Computed values

formula; case; functional; remark; result
the gas-phase protolysis W(OH)2F4 + H2O → W(OH)3F3 + HF; -; ωB97X-D3(BJ); -; "change in entropy from reactants to products at 298 K and 1 bar -25.0 J/(mol K); zero-point energy correction to the reaction enthalpy -0.2 kJ mol⁻¹"
vapor-phase oxidative addition (OA) step RuCl2(CO)2 + H2O → RuH(OH)Cl2(CO)2; -; ωB97X-D3(BJ); -; "change in entropy from reactants to products at 298 K and 1 bar -148.7 J/(mol K); zero-point energy correction to the reaction enthalpy 4.6 kJ mol⁻¹"
the gas-phase oxidative addition Ir(hfac)(CO)2 + Si2H6 → Ir(SiH3)2(hfac)(CO)2; hfac: hexafluoroacetylacetonate; ωB97X-D3(BJ); -; "change in entropy from reactants to products at 298 K and 1 bar -160.1 J/(mol K); zero-point energy correction to the reaction enthalpy 4.7 kJ mol⁻¹"
gas-phase reaction CH3CH2OH + SiCl(OSiH3)3 → HCl + Si(OSiH3)3(OCH2CH3); "second reactant: a molecular model of a chloride; surface modeled: silica"; ωB97X-D3(BJ); -; change in entropy from reactants to products at 298 K and 1 bar -34.3 J/(mol K)
gas-phase reaction Ta(N(CH3)2)5 + SiH3OH → Ta(N(CH3)2)4(OSiH3) + HN(CH3)2; "second reactant: a molecular model of a lone silanol, in its smallest model; surface modeled: silica"; ωB97X-D3(BJ); -; "change in entropy from reactants to products at 298 K and 1 bar 25.3 J/(mol K); zero-point energy correction to the reaction enthalpy 4.0 kJ mol⁻¹"
Al(CH3CH(CH3)O)(CH3)2(g) + CH3CH2OH(g) → Al(CH3CH(CH3)O)(CH3CH2O)(CH3)(g) + CH4(g); -; ωB97X-D3(BJ); -; "change in entropy from reactants to products at 298 K and 1 bar -43.5 J/(mol K); zero-point energy correction to the reaction enthalpy 1.1 kJ mol⁻¹"
vapor-phase conversion of Ti(CH3)Cl3 and AlH(CH3)2 into TiHCl3 and Al(CH3)3 by exchange of ligands; -; ωB97X-D3(BJ); -; "change in entropy from reactants to products at 298 K and 1 bar -1.6 J/(mol K); zero-point energy correction to the reaction enthalpy 0.8 kJ mol⁻¹"
gas-phase reaction Hf(CH3O)(MeCp)2(CH3) + cyclo[OSiH2OSiH2] → Hf(OSiH2OSiH2(cyclo[C(CH3)CHCHCHCH]))(CH3O)(MeCp)(CH3); "second reactant: a molecular model of a siloxane ring of two Si; surface modeled: silica"; ωB97X-D3(BJ); -; "change in entropy from reactants to products at 298 K and 1 bar -137.7 J/(mol K); zero-point energy correction to the reaction enthalpy -1.4 kJ mol⁻¹"
bimolecular gas-phase insertion step SiCl2 + MoBr4 → Mo(SiBrCl2)Br3; -; ωB97X-D3(BJ); -; "change in entropy from reactants to products at 298 K and 1 bar -165.3 J/(mol K); zero-point energy correction to the reaction enthalpy 6.1 kJ mol⁻¹"
gas-phase reaction MoCp2 + Si(OOH)(OSiH3)3 → MoH(OOSi(OSiH3)3)Cp2; "second reactant: a molecular model of a hydroperoxide; surface modeled: silica"; ωB97X-D3(BJ); -; "change in entropy from reactants to products at 298 K and 1 bar -237.1 J/(mol K); zero-point energy correction to the reaction enthalpy 7.9 kJ mol⁻¹"
gas-phase silylation reaction Ta(N(CH3)2)5 + SiH2Cl2 → Ta(N(CH3)2)4(SiHCl2) + HN(CH3)2; -; ωB97X-D3(BJ); -; "change in entropy from reactants to products at 298 K and 1 bar 12.5 J/(mol K); zero-point energy correction to the reaction enthalpy 9.1 kJ mol⁻¹"
vapor-phase reaction of SiH(CH3)3 with SiH3N(CH3)2 to form SiH(CH3)2(N(CH3)2) and SiH3CH3; -; ωB97X-D3(BJ); -; "change in entropy from reactants to products at 298 K and 1 bar -1.3 J/(mol K); zero-point energy correction to the reaction enthalpy -0.8 kJ mol⁻¹"
the gas-phase protolysis PtCl2(CO)2 + HBr → PtBrCl(CO)2 + HCl; -; ωB97X-D3(BJ); -; "change in entropy from reactants to products at 298 K and 1 bar 3.7 J/(mol K); zero-point energy correction to the reaction enthalpy 0.5 kJ mol⁻¹"
the gas-phase oxidative addition IrCl3 + Si2H6 → Ir(SiH3)2Cl3; -; ωB97X-D3(BJ); a species has a lower, rearranged form; "change in entropy from reactants to products at 298 K and 1 bar -182.3 J/(mol K); zero-point energy correction to the reaction enthalpy 12.5 kJ mol⁻¹"
vapor-phase conversion of SiH3N(CH3)2 and SnCl4 into SiH2ClN(CH3)2 and SnHCl3 by exchange of ligands; -; ωB97X-D3(BJ); -; "change in entropy from reactants to products at 298 K and 1 bar 6.2 J/(mol K); zero-point energy correction to the reaction enthalpy 1.1 kJ mol⁻¹"
the gas-phase protolysis SiH2I2 + (CH3)2NNH2 → SiHI2NHN(CH3)2 + H2; -; ωB97X-D3(BJ); -; "change in entropy from reactants to products at 298 K and 1 bar -51.7 J/(mol K); zero-point energy correction to the reaction enthalpy -20.8 kJ mol⁻¹"